crystal  space group  functional  result  expt.
PaCuTl<sub>2</sub>Se<sub>4</sub>  P2/m, No. 10  r2SCAN+rVV10 shifted to the HSE06 gap  refractive index in the long-wavelength limit 3.44; electronic part of the relative permittivity (ε<sub>el</sub>) 11.8; index of refraction at 589 nm 3.35; birefringence Δn at long wavelengths 0.438; Δn at 589 nm 0.414; absorption threshold for vertical transitions at α = 1 μm⁻¹ 0.87 eV  -
CsPbScF6  P312  r2SCAN shifted to the HSE06 gap  refractive index in the long-wavelength limit 1.51; electronic part of the relative permittivity (ε<sub>el</sub>) 2.28; index of refraction at 589 nm 1.52; birefringence Δn at long wavelengths 0.033; Δn at 589 nm 0.034; V<sub>d</sub> 47  -
Sr<sub>3</sub>PbC<sub>4</sub>O<sub>12</sub>  R32, No. 155  r2SCAN shifted to the HSE06 gap  refractive index in the long-wavelength limit 1.67; electronic part of the relative permittivity (ε<sub>el</sub>) 2.79; index of refraction at 589 nm 1.69; birefringence Δn at long wavelengths 0.154; Δn at 589 nm 0.164; V<sub>d</sub> 43  -
ScBeNaTe<sub>3</sub>  Cmcm, No. 63  r2SCAN+rVV10 shifted to the HSE06 gap  refractive index in the long-wavelength limit 2.80; electronic part of the relative permittivity (ε<sub>el</sub>) 7.84; index of refraction at 589 nm 3.34; birefringence Δn at long wavelengths 0.294; Δn at 589 nm 0.559; absorption threshold for vertical transitions at α = 1 μm⁻¹ 1.68 eV  -
SnMgO<sub>3</sub>  R3c, No. 161  r2SCAN shifted to the HSE06 gap  refractive index in the long-wavelength limit 1.87; electronic part of the relative permittivity (ε<sub>el</sub>) 3.50; index of refraction at 589 nm 1.90; birefringence Δn at long wavelengths 0.024; Δn at 589 nm 0.024; V<sub>d</sub> 36  -
PaNa<sub>3</sub>O<sub>4</sub>  Fmmm, No. 69  r2SCAN shifted to the HSE06 gap  refractive index in the long-wavelength limit 1.77; electronic part of the relative permittivity (ε<sub>el</sub>) 3.15; index of refraction at 589 nm 1.80; birefringence Δn at long wavelengths 0.112; Δn at 589 nm 0.116; V<sub>d</sub> 43  -
WTa<sub>2</sub>O<sub>6</sub>  P4<sub>2</sub>/mnm, No. 136  r2SCAN+U shifted to the HSE06 gap  refractive index in the long-wavelength limit 2.86; electronic part of the relative permittivity (ε<sub>el</sub>) 8.20; index of refraction at 589 nm 3.87; birefringence Δn at long wavelengths 1.052; Δn at 589 nm 2.241; absorption threshold for vertical transitions at α = 1 μm⁻¹ 1.54 eV  -
Te<sub>2</sub>Se  Pnnm, No. 58  r2SCAN shifted to the HSE06 gap with spin–orbit coupling  refractive index in the long-wavelength limit 4.76; electronic part of the relative permittivity (ε<sub>el</sub>) 22.7; index of refraction at 589 nm 4.00; birefringence Δn at long wavelengths 2.159; Δn at 589 nm 1.430; absorption threshold for vertical transitions at α = 1 μm⁻¹ 0.89 eV  -
alpha-PbO2-type SnO<sub>2</sub>  -  r2SCAN shifted to the HSE06 gap  refractive index in the long-wavelength limit 1.96; electronic part of the relative permittivity (ε<sub>el</sub>) 3.83; index of refraction at 589 nm 2.00; birefringence Δn at long wavelengths 0.036; Δn at 589 nm 0.032; V<sub>d</sub> 28  SnO2 (P42/mnm): electronic permittivity = 4.1 (approximate value); SnO2 (cassiterite, P42/mnm): size of the birefringence = 0.1 (single crystal, at 589 nm, natural mineral); SnO2 (rutile, P42/mnm): refractive index = 2 (approximate)
Li8Sb2S  Immm  r2SCAN shifted to the HSE06 gap  refractive index in the long-wavelength limit 2.64; electronic part of the relative permittivity (ε<sub>el</sub>) 6.98; index of refraction at 589 nm 3.05; birefringence Δn at long wavelengths 0.092; Δn at 589 nm 0.394; absorption threshold for vertical transitions at α = 1 μm⁻¹ 1.96 eV  -
UPb<sub>2</sub>Na<sub>3</sub>S<sub>6</sub>  C2/m, No. 12  r2SCAN shifted to the HSE06 gap  refractive index in the long-wavelength limit 2.51; electronic part of the relative permittivity (ε<sub>el</sub>) 6.29; index of refraction at 589 nm 2.73; birefringence Δn at long wavelengths 0.235; Δn at 589 nm 0.338; absorption threshold for vertical transitions at α = 1 μm⁻¹ 2.42 eV  -
ordered In<sub>0.25</sub>Ga<sub>0.75</sub>Sb  P-43m, No. 215  r2SCAN+rVV10 shifted to the HSE06 gap  refractive index in the long-wavelength limit 3.80; electronic part of the relative permittivity (ε<sub>el</sub>) 14.4; index of refraction at 589 nm 4.59; absorption threshold for vertical transitions at α = 1 μm⁻¹ 0.60 eV; computed absorption onset energy minus bandgap 0.07 eV; absorption threshold for vertical transitions at α = 10 μm⁻¹ 1.84 eV  -
C21H15FO  C2  r2SCAN+rVV10 shifted to the HSE06 gap  refractive index in the long-wavelength limit 1.87; electronic part of the relative permittivity (ε<sub>el</sub>) 3.51; index of refraction at 589 nm 1.98; birefringence Δn at long wavelengths 0.309; Δn at 589 nm 0.458; V<sub>d</sub> 8.3  -
Pb<sub>3</sub>Na<sub>6</sub>P<sub>4</sub>S<sub>16</sub>  R3m, No. 160  r2SCAN shifted to the HSE06 gap with spin–orbit coupling  refractive index in the long-wavelength limit 2.33; electronic part of the relative permittivity (ε<sub>el</sub>) 5.42; index of refraction at 589 nm 2.48; birefringence Δn at long wavelengths 0.071; Δn at 589 nm 0.096; V<sub>d</sub> 11  -
C<sub>11</sub>H<sub>18</sub>O<sub>4</sub>  P-1, No. 2  r2SCAN+rVV10 shifted to the HSE06 gap  refractive index in the long-wavelength limit 1.58; electronic part of the relative permittivity (ε<sub>el</sub>) 2.50; index of refraction at 589 nm 1.59; birefringence Δn at long wavelengths 0.054; Δn at 589 nm 0.057; V<sub>d</sub> 69  -
Ba2HfS4  P21/m  r2SCAN+rVV10 shifted to the HSE06 gap  refractive index in the long-wavelength limit 2.19; electronic part of the relative permittivity (ε<sub>el</sub>) 4.80; index of refraction at 589 nm 2.29; birefringence Δn at long wavelengths 0.032; Δn at 589 nm 0.033; V<sub>d</sub> 16  -
IF<sub>7</sub>  Aea2, No. 41  r2SCAN+rVV10 shifted to the HSE06 gap  refractive index in the long-wavelength limit 1.49; electronic part of the relative permittivity (ε<sub>el</sub>) 2.23; index of refraction at 589 nm 1.51; birefringence Δn at long wavelengths 0.009; Δn at 589 nm 0.010; V<sub>d</sub> 53  -
Co<sub>4</sub>SrO<sub>8</sub>  C2/m, No. 12  r2SCAN+U shifted to the HSE06 gap  refractive index in the long-wavelength limit 2.34; electronic part of the relative permittivity (ε<sub>el</sub>) 5.47; index of refraction at 589 nm 2.57; birefringence Δn at long wavelengths 0.434; Δn at 589 nm 0.632; absorption threshold for vertical transitions at α = 1 μm⁻¹ 2.50 eV  -
C<sub>12</sub>H<sub>9</sub>FN<sub>2</sub>O  Cc, No. 9  r2SCAN+rVV10 shifted to the HSE06 gap  refractive index in the long-wavelength limit 1.78; electronic part of the relative permittivity (ε<sub>el</sub>) 3.18; index of refraction at 589 nm 1.84; birefringence Δn at long wavelengths 0.343; Δn at 589 nm 0.400; V<sub>d</sub> 18  -
PuNpSr<sub>2</sub>O<sub>6</sub>  P2<sub>1</sub>/c, No. 14  r2SCAN shifted to the HSE06 gap  refractive index in the long-wavelength limit 2.09; electronic part of the relative permittivity (ε<sub>el</sub>) 4.38; index of refraction at 589 nm 2.25; birefringence Δn at long wavelengths 0.062; Δn at 589 nm 0.101; absorption threshold for vertical transitions at α = 1 μm⁻¹ 2.55 eV  -
K(F2)2(HF2)  C2/m  r2SCAN shifted to the HSE06 gap  refractive index in the long-wavelength limit 1.44; electronic part of the relative permittivity (ε<sub>el</sub>) 2.07; index of refraction at 589 nm 1.46; birefringence Δn at long wavelengths 0.440; Δn at 589 nm 0.495; absorption threshold for vertical transitions at α = 1 μm⁻¹ 4.95 eV  -
LiN<sub>3</sub>  C2/m, No. 12  r2SCAN shifted to the HSE06 gap  refractive index in the long-wavelength limit 1.89; electronic part of the relative permittivity (ε<sub>el</sub>) 3.57; index of refraction at 589 nm 1.94; birefringence Δn at long wavelengths 1.048; Δn at 589 nm 1.137; absorption threshold for vertical transitions at α = 1 μm⁻¹ 5.52 eV  -
C<sub>2</sub>H<sub>9</sub>N<sub>9</sub>O  P-1, No. 2  r2SCAN+rVV10 shifted to the HSE06 gap  refractive index in the long-wavelength limit 1.68; electronic part of the relative permittivity (ε<sub>el</sub>) 2.83; index of refraction at 589 nm 1.71; birefringence Δn at long wavelengths 0.172; Δn at 589 nm 0.186; V<sub>d</sub> 45  -
YLa<sub>3</sub>O<sub>6</sub>  Ia-3, No. 206  r2SCAN shifted to the HSE06 gap  refractive index in the long-wavelength limit 1.94; electronic part of the relative permittivity (ε<sub>el</sub>) 3.75; index of refraction at 589 nm 1.97; V<sub>d</sub> 37; absorption threshold for vertical transitions at α = 1 μm⁻¹ 4.94 eV; computed absorption onset energy minus bandgap 0.42 eV  -
In<sub>2</sub>BiCaO<sub>6</sub>  R3, No. 146  r2SCAN shifted to the HSE06 gap  refractive index in the long-wavelength limit 2.35; electronic part of the relative permittivity (ε<sub>el</sub>) 5.51; index of refraction at 589 nm 2.28; birefringence Δn at long wavelengths 0.057; Δn at 589 nm 0.444; absorption threshold for vertical transitions at α = 1 μm⁻¹ 1.22 eV  -
RhPbCsCl<sub>6</sub>  P312, No. 149  r2SCAN+rVV10 shifted to the HSE06 gap  refractive index in the long-wavelength limit 1.83; electronic part of the relative permittivity (ε<sub>el</sub>) 3.34; index of refraction at 589 nm 1.88; birefringence Δn at long wavelengths 0.047; Δn at 589 nm 0.055; V<sub>d</sub> 20  -
Na<sub>4</sub>TeO<sub>5</sub>  P-1, No. 2  r2SCAN shifted to the HSE06 gap  refractive index in the long-wavelength limit 1.70; electronic part of the relative permittivity (ε<sub>el</sub>) 2.88; index of refraction at 589 nm 1.73; birefringence Δn at long wavelengths 0.036; Δn at 589 nm 0.041; V<sub>d</sub> 36  -
FeKCl<sub>2</sub>F  P4/mmm, No. 123  r2SCAN+U shifted to the HSE06 gap  refractive index in the long-wavelength limit 1.70; electronic part of the relative permittivity (ε<sub>el</sub>) 2.88; index of refraction at 589 nm 1.72; birefringence Δn at long wavelengths 0.084; Δn at 589 nm 0.092; V<sub>d</sub> 42  -
Nd<sub>2</sub>GeB<sub>2</sub>O<sub>8</sub>  Pbcn, No. 60  r2SCAN shifted to the HSE06 gap  refractive index in the long-wavelength limit 1.84; electronic part of the relative permittivity (ε<sub>el</sub>) 3.37; index of refraction at 589 nm 1.86; birefringence Δn at long wavelengths 0.045; Δn at 589 nm 0.047; V<sub>d</sub> 59  -
CaRbSbCl<sub>6</sub>  P312, No. 149  r2SCAN shifted to the HSE06 gap with spin–orbit coupling  refractive index in the long-wavelength limit 1.81; electronic part of the relative permittivity (ε<sub>el</sub>) 3.26; index of refraction at 589 nm 1.87; birefringence Δn at long wavelengths 0.022; Δn at 589 nm 0.027; V<sub>d</sub> 18  -
CuAlO<sub>5</sub>As  P2<sub>1</sub>/c, No. 14  r2SCAN shifted to the HSE06 gap  refractive index in the long-wavelength limit 1.68; electronic part of the relative permittivity (ε<sub>el</sub>) 2.82; index of refraction at 589 nm 1.70; birefringence Δn at long wavelengths 0.088; Δn at 589 nm 0.102; V<sub>d</sub> 41  refractive index = 1.722 (at 589 nm, greatest principal value)
Ag2TiV2S6  C2/m  r2SCAN shifted to the HSE06 gap  refractive index in the long-wavelength limit 3.69; electronic part of the relative permittivity (ε<sub>el</sub>) 13.6; index of refraction at 589 nm 2.81; birefringence Δn at long wavelengths 1.484; Δn at 589 nm 0.486; absorption threshold for vertical transitions at α = 1 μm⁻¹ 0.70 eV  -